Simulation summary

Task: estimate the HSE06+SOC result for positive charge carriers (holes) in La2Si3O9 (P63/m, #176).
Answer: Seebeck coefficient (1e+18 cm⁻³ doping, 300 K) 699 μV/K, Seebeck coefficient (1e+19 cm⁻³ doping, 300 K) 500 μV/K, Seebeck coefficient (1e+20 cm⁻³ doping, 300 K) 304 μV/K and Seebeck coefficient (1e+21 cm⁻³ doping, 300 K) 120 μV/K

Q: What does HSE06+SOC give for positive charge carriers (holes) in alpha-HfNBr?
A: The Seebeck coefficient (1e+18 cm⁻³ doping, 300 K) is 507 μV/K, the Seebeck coefficient (1e+19 cm⁻³ doping, 300 K) is 309 μV/K, the Seebeck coefficient (1e+20 cm⁻³ doping, 300 K) is 117 μV/K and the Seebeck coefficient (1e+21 cm⁻³ doping, 300 K) is 15 μV/K.

Task: estimate the HSE06+SOC result for positive charge carriers (holes) in Li2PtF6 (P42/mnm, #136) (remark: The holes are so heavy that they may hop rather than move in bands, which the calculation assumes).
Answer: Seebeck coefficient (1e+18 cm⁻³ doping, 300 K) 848 μV/K, Seebeck coefficient (1e+19 cm⁻³ doping, 300 K) 649 μV/K, Seebeck coefficient (1e+20 cm⁻³ doping, 300 K) 451 μV/K and Seebeck coefficient (1e+21 cm⁻³ doping, 300 K) 250 μV/K

Task: estimate the HSE06+SOC result for positive charge carriers (holes) in Cd2Ru(CN)6 (P-31m, #162).
Answer: Seebeck coefficient (1e+18 cm⁻³ doping, 300 K) 586 μV/K, Seebeck coefficient (1e+19 cm⁻³ doping, 300 K) 390 μV/K, Seebeck coefficient (1e+20 cm⁻³ doping, 300 K) 212 μV/K and Seebeck coefficient (1e+21 cm⁻³ doping, 300 K) 94 μV/K

Q: What does r2SCAN+SOC give for electrons as charge carriers in InSe3 (P1, #1) (remark: The undoped crystal's own electrons and holes change the coefficient by 10 μV/K or more up to 10¹⁸ per cm³ at 900 K, and the second set's often at heavier doping and lower temperature too. Those values hang on the gap, and on giving electrons and holes the same relaxation time. r2SCAN usually makes a gap too narrow. HSE06 gives these bands a gap of 1.37 eV)?
A: The Seebeck coefficient (1e+18 cm⁻³ doping, 300 K) is -388 μV/K, the Seebeck coefficient (1e+19 cm⁻³ doping, 300 K) is -210 μV/K, the Seebeck coefficient (1e+20 cm⁻³ doping, 300 K) is -90 μV/K and the Seebeck coefficient (1e+21 cm⁻³ doping, 300 K) is -19 μV/K.

Task: estimate the r2SCAN+SOC result for electrons as charge carriers in NaInW2O8 (P2/c, #13) (remark: The electrons are so heavy that they may hop rather than move in bands, which the calculation assumes).
Answer: Seebeck coefficient (1e+18 cm⁻³ doping, 300 K) -777 μV/K, Seebeck coefficient (1e+19 cm⁻³ doping, 300 K) -578 μV/K, Seebeck coefficient (1e+20 cm⁻³ doping, 300 K) -380 μV/K and Seebeck coefficient (1e+21 cm⁻³ doping, 300 K) -179 μV/K

Q: What does HSE06+SOC give for electrons in Al(SO4)F (C2/c)?
A: The Seebeck coefficient (1e+18 cm⁻³ doping, 300 K) is -410 μV/K, the Seebeck coefficient (1e+19 cm⁻³ doping, 300 K) is -219 μV/K and the Seebeck coefficient (1e+20 cm⁻³ doping, 300 K) is -71 μV/K.

Q: What does r2SCAN+SOC give for electrons in YCu2ScTe4 (P2/m) (remark: The undoped crystal's own electrons and holes change the coefficient by 10 μV/K or more up to 10¹⁸ per cm³ at 300 K, up to 10¹⁹ at 600 K and up to 10²⁰ at 900 K, and the second set's often at heavier doping and lower temperature too. Those values, of which some even have their sign reversed, hang on the gap, and on giving electrons and holes the same relaxation time. r2SCAN usually makes a gap too narrow. HSE06 gives these bands a gap of 0.49 eV)?
A: The Seebeck coefficient (1e+18 cm⁻³ doping, 300 K) is -238 μV/K, the Seebeck coefficient (1e+19 cm⁻³ doping, 300 K) is -183 μV/K, the Seebeck coefficient (1e+20 cm⁻³ doping, 300 K) is -62 μV/K and the Seebeck coefficient (1e+21 cm⁻³ doping, 300 K) is -61 μV/K.

Task: estimate the HSE06+SOC result for positive charge carriers (holes) in SrCaMgSbP (Cmc21, #36).
Answer: Seebeck coefficient (1e+18 cm⁻³ doping, 300 K) 485 μV/K, Seebeck coefficient (1e+19 cm⁻³ doping, 300 K) 292 μV/K, Seebeck coefficient (1e+20 cm⁻³ doping, 300 K) 130 μV/K and Seebeck coefficient (1e+21 cm⁻³ doping, 300 K) 34 μV/K

Q: What does r2SCAN+SOC give for positive charge carriers (holes) in Zn2Pt3O8 (C2/m, #12)?
A: The Seebeck coefficient (1e+18 cm⁻³ doping, 300 K) is 606 μV/K, the Seebeck coefficient (1e+19 cm⁻³ doping, 300 K) is 409 μV/K, the Seebeck coefficient (1e+20 cm⁻³ doping, 300 K) is 225 μV/K and the Seebeck coefficient (1e+21 cm⁻³ doping, 300 K) is 93 μV/K.

Task: estimate the HSE06+SOC result for electrons as charge carriers in LaIrSi-type BaPtAs.
Answer: Seebeck coefficient (1e+18 cm⁻³ doping, 300 K) 21 μV/K, Seebeck coefficient (1e+19 cm⁻³ doping, 300 K) 21 μV/K, Seebeck coefficient (1e+20 cm⁻³ doping, 300 K) 17 μV/K and Seebeck coefficient (1e+21 cm⁻³ doping, 300 K) -29 μV/K

Task: estimate the HSE06+SOC result for electrons as charge carriers in fibrous red P (P-1, #2).
Answer: Seebeck coefficient (1e+18 cm⁻³ doping, 300 K) -614 μV/K, Seebeck coefficient (1e+19 cm⁻³ doping, 300 K) -416 μV/K, Seebeck coefficient (1e+20 cm⁻³ doping, 300 K) -226 μV/K and Seebeck coefficient (1e+21 cm⁻³ doping, 300 K) -59 μV/K

Task: estimate the HSE06+SOC result for positive charge carriers (holes) in AgTaO3 (R-3c, #167).
Answer: Seebeck coefficient (1e+18 cm⁻³ doping, 300 K) 770 μV/K, Seebeck coefficient (1e+19 cm⁻³ doping, 300 K) 572 μV/K, Seebeck coefficient (1e+20 cm⁻³ doping, 300 K) 374 μV/K and Seebeck coefficient (1e+21 cm⁻³ doping, 300 K) 187 μV/K

Q: What does HSE06+SOC give for positive charge carriers (holes) in Cu2In2Te3S (C2, #5)?
A: The Seebeck coefficient (1e+18 cm⁻³ doping, 300 K) is 397 μV/K, the Seebeck coefficient (1e+19 cm⁻³ doping, 300 K) is 220 μV/K, the Seebeck coefficient (1e+20 cm⁻³ doping, 300 K) is 106 μV/K and the Seebeck coefficient (1e+21 cm⁻³ doping, 300 K) is 39 μV/K.

Task: estimate the r2SCAN+SOC result for holes in Ca6SnO8 (Fm-3m).
Answer: Seebeck coefficient (1e+18 cm⁻³ doping, 300 K) 745 μV/K, Seebeck coefficient (1e+19 cm⁻³ doping, 300 K) 547 μV/K, Seebeck coefficient (1e+20 cm⁻³ doping, 300 K) 356 μV/K and Seebeck coefficient (1e+21 cm⁻³ doping, 300 K) 196 μV/K

Task: estimate the r2SCAN+SOC result for holes in KPrS2 (R-3m).
Answer: Seebeck coefficient (1e+18 cm⁻³ doping, 300 K) 513 μV/K, Seebeck coefficient (1e+19 cm⁻³ doping, 300 K) 320 μV/K, Seebeck coefficient (1e+20 cm⁻³ doping, 300 K) 160 μV/K and Seebeck coefficient (1e+21 cm⁻³ doping, 300 K) 72 μV/K

Task: estimate the HSE06+SOC result for electrons as charge carriers in HgGeS (Pmmn, #59).
Answer: Seebeck coefficient (1e+18 cm⁻³ doping, 300 K) -3 μV/K, Seebeck coefficient (1e+19 cm⁻³ doping, 300 K) -4 μV/K, Seebeck coefficient (1e+20 cm⁻³ doping, 300 K) -10 μV/K and Seebeck coefficient (1e+21 cm⁻³ doping, 300 K) -31 μV/K

Task: estimate the r2SCAN+SOC result for electrons as charge carriers in PdPtS2 (Pmmm, #47) (remark: The undoped crystal's own electrons and holes change the coefficient by 10 μV/K or more up to 10¹⁹ per cm³ at 300 K, up to 10²⁰ at 600 K and up to 10²⁰ at 900 K, and the second set's often at heavier doping and lower temperature too. Those values, of which some even have their sign reversed, hang on the gap, and on giving electrons and holes the same relaxation time. r2SCAN usually makes a gap too narrow. HSE06 gives these bands a gap of 0.96 eV).
Answer: Seebeck coefficient (1e+18 cm⁻³ doping, 300 K) -93 μV/K, Seebeck coefficient (1e+19 cm⁻³ doping, 300 K) -293 μV/K, Seebeck coefficient (1e+20 cm⁻³ doping, 300 K) -134 μV/K and Seebeck coefficient (1e+21 cm⁻³ doping, 300 K) -36 μV/K

Task: estimate the r2SCAN+SOC result for holes in TiSnGeO6 (P-31c).
Answer: Seebeck coefficient (1e+18 cm⁻³ doping, 300 K) 697 μV/K, Seebeck coefficient (1e+19 cm⁻³ doping, 300 K) 499 μV/K, Seebeck coefficient (1e+20 cm⁻³ doping, 300 K) 301 μV/K and Seebeck coefficient (1e+21 cm⁻³ doping, 300 K) 121 μV/K

Task: estimate the HSE06+SOC result for electrons as charge carriers in Sb2F7 (P21/m, #11).
Answer: Seebeck coefficient (1e+18 cm⁻³ doping, 300 K) -645 μV/K, Seebeck coefficient (1e+19 cm⁻³ doping, 300 K) -447 μV/K, Seebeck coefficient (1e+20 cm⁻³ doping, 300 K) -256 μV/K and Seebeck coefficient (1e+21 cm⁻³ doping, 300 K) -91 μV/K

Q: What does r2SCAN+SOC give for electrons as charge carriers in ZnBe2S3 (Fdd2, #43)?
A: The Seebeck coefficient (1e+18 cm⁻³ doping, 300 K) is -396 μV/K, the Seebeck coefficient (1e+19 cm⁻³ doping, 300 K) is -212 μV/K, the Seebeck coefficient (1e+20 cm⁻³ doping, 300 K) is -102 μV/K and the Seebeck coefficient (1e+21 cm⁻³ doping, 300 K) is -31 μV/K.

Q: What does r2SCAN+SOC give for electrons as charge carriers in La4Bi2O9 (P1, #1)?
A: The Seebeck coefficient (1e+18 cm⁻³ doping, 300 K) is -556 μV/K, the Seebeck coefficient (1e+19 cm⁻³ doping, 300 K) is -359 μV/K, the Seebeck coefficient (1e+20 cm⁻³ doping, 300 K) is -178 μV/K and the Seebeck coefficient (1e+21 cm⁻³ doping, 300 K) is -51 μV/K.

Q: What does r2SCAN+SOC give for electrons as charge carriers in β-Ga2O3 (C2/m, #12)?
A: The Seebeck coefficient (1e+18 cm⁻³ doping, 300 K) is -322 μV/K, the Seebeck coefficient (1e+19 cm⁻³ doping, 300 K) is -143 μV/K and the Seebeck coefficient (1e+20 cm⁻³ doping, 300 K) is -38 μV/K.

Task: estimate the r2SCAN+SOC result for electrons as charge carriers in clinopyroxene MgGeO3 (C2/c, #15).
Answer: Seebeck coefficient (1e+18 cm⁻³ doping, 300 K) -369 μV/K, Seebeck coefficient (1e+19 cm⁻³ doping, 300 K) -182 μV/K and Seebeck coefficient (1e+20 cm⁻³ doping, 300 K) -54 μV/K

Q: What does r2SCAN+SOC give for electrons as charge carriers in Ag4CdGe2S7 (Cc, #9)?
A: The Seebeck coefficient (1e+18 cm⁻³ doping, 300 K) is -275 μV/K, the Seebeck coefficient (1e+19 cm⁻³ doping, 300 K) is -109 μV/K and the Seebeck coefficient (1e+20 cm⁻³ doping, 300 K) is -30 μV/K.

Task: estimate the r2SCAN+SOC result for positive charge carriers (holes) in AgGa5Se4S4 (P-42m, #111) (remark: The undoped crystal's own electrons and holes change the coefficient by 10 μV/K or more up to 10¹⁸ per cm³ at 900 K, and the second set's often at heavier doping and lower temperature too. Those values hang on the gap, and on giving electrons and holes the same relaxation time. r2SCAN usually makes a gap too narrow. HSE06 gives these bands a gap of 1.49 eV).
Answer: Seebeck coefficient (1e+18 cm⁻³ doping, 300 K) 626 μV/K, Seebeck coefficient (1e+19 cm⁻³ doping, 300 K) 428 μV/K, Seebeck coefficient (1e+20 cm⁻³ doping, 300 K) 230 μV/K and Seebeck coefficient (1e+21 cm⁻³ doping, 300 K) 54 μV/K

Task: estimate the HSE06+SOC result for holes in Tl4GeS4 (Cc).
Answer: Seebeck coefficient (1e+18 cm⁻³ doping, 300 K) 672 μV/K, Seebeck coefficient (1e+19 cm⁻³ doping, 300 K) 474 μV/K, Seebeck coefficient (1e+20 cm⁻³ doping, 300 K) 275 μV/K and Seebeck coefficient (1e+21 cm⁻³ doping, 300 K) 75 μV/K

Task: estimate the HSE06+SOC result for positive charge carriers (holes) in Zn2TaN3 (Cmc21, #36).
Answer: Seebeck coefficient (1e+18 cm⁻³ doping, 300 K) 614 μV/K, Seebeck coefficient (1e+19 cm⁻³ doping, 300 K) 416 μV/K, Seebeck coefficient (1e+20 cm⁻³ doping, 300 K) 228 μV/K and Seebeck coefficient (1e+21 cm⁻³ doping, 300 K) 73 μV/K

Task: estimate the HSE06+SOC result for electrons in ScGa3N4 (Cm).
Answer: Seebeck coefficient (1e+18 cm⁻³ doping, 300 K) -306 μV/K, Seebeck coefficient (1e+19 cm⁻³ doping, 300 K) -130 μV/K and Seebeck coefficient (1e+20 cm⁻³ doping, 300 K) -34 μV/K

Q: What does r2SCAN+SOC give for positive charge carriers (holes) in BaSbSe2F (P-1, #2) (remark: The undoped crystal's own electrons and holes change the coefficient by 10 μV/K or more up to 10¹⁸ per cm³ at 900 K, and the second set's often at heavier doping and lower temperature too. Those values hang on the gap, and on giving electrons and holes the same relaxation time. r2SCAN usually makes a gap too narrow. HSE06 gives these bands a gap of 1.78 eV)?
A: The Seebeck coefficient (1e+18 cm⁻³ doping, 300 K) is 691 μV/K, the Seebeck coefficient (1e+19 cm⁻³ doping, 300 K) is 492 μV/K, the Seebeck coefficient (1e+20 cm⁻³ doping, 300 K) is 294 μV/K and the Seebeck coefficient (1e+21 cm⁻³ doping, 300 K) is 98 μV/K.

Task: estimate the r2SCAN+SOC result for positive charge carriers (holes) in Zn(AsF6)2 (P-1, #2) (remark: The holes are so heavy that they may hop rather than move in bands, which the calculation assumes).
Answer: Seebeck coefficient (1e+18 cm⁻³ doping, 300 K) 794 μV/K, Seebeck coefficient (1e+19 cm⁻³ doping, 300 K) 596 μV/K, Seebeck coefficient (1e+20 cm⁻³ doping, 300 K) 397 μV/K and Seebeck coefficient (1e+21 cm⁻³ doping, 300 K) 200 μV/K

Q: What does HSE06+SOC give for positive charge carriers (holes) in MgPtO3 (R3c, #161)?
A: The Seebeck coefficient (1e+18 cm⁻³ doping, 300 K) is 690 μV/K, the Seebeck coefficient (1e+19 cm⁻³ doping, 300 K) is 492 μV/K, the Seebeck coefficient (1e+20 cm⁻³ doping, 300 K) is 296 μV/K and the Seebeck coefficient (1e+21 cm⁻³ doping, 300 K) is 121 μV/K.